First-principles data

r²SCAN+rVV10 predicts that Cs3CoSe3 [#2] has a computed band gap of 0.8 eV.